Simulation summary

r2SCAN+D3(BJ) run on monoclinic BiSbSTeSe (Cm), +2% biaxial strain in the (100) plane, other dimensions held finished: calculated Eg = 0.49 eV
r2SCAN meta-GGA run on tetragonal Bi4AuIn3 (I-42m) finished: volume per atom = 37.0 A^3/atom